Simulation summary

substrate-free Hf$_{0.5}$Zr$_{0.5}$O$_2$ film with a thickness of 6 cation layers, cut parallel to the (010) plane of the polar Pca21 crystal, c as the polar axis, Hf layers alternating with Zr layers, each surface carrying 1 adsorbed NH$_3$ per 27 Å² by r2SCAN+rVV10 (remark: not checked against measurements) → mean QTAIM charge of the cations in cation plane 1 from the surface (top and bottom averaged) 2.59 e, mean QTAIM charge of the cations in cation plane 2 from the surface (top and bottom averaged) 2.66 e, mean QTAIM charge of the cations in cation plane 3 from the surface (top and bottom averaged) 2.67 e
freestanding HfO$_2$ membrane with (001) faces and 4 cation layers, derived from the tetragonal P42/nmc polymorph, indices referred to a 3.6 × 3.6 × 5.2 Å cell, in-plane lattice parameters optimized, as-cut areas used, clean surfaces by r2SCAN+rVV10 (remark: not checked against measurements; the film left that phase as it relaxed, and what it became depends on the search) → mean QTAIM charge of the cations in cation plane 1 from the surface (top and bottom averaged) 2.60 e, mean QTAIM charge of the cations in cation plane 2 from the surface (top and bottom averaged) 2.64 e
a free-standing (111) film of 5 cation layers cut from monoclinic (P21/c) ZrO2, 2×1 cell, bare by r2SCAN+rVV10 (remark: not checked against measurements) → mean QTAIM charge of the cations in cation plane 1 from the surface (top and bottom averaged) 2.63 e, mean QTAIM charge of the cations in cation plane 2 from the surface (top and bottom averaged) 2.67 e, mean QTAIM charge of the cations in cation plane 3 from the surface (top and bottom averaged) 2.67 e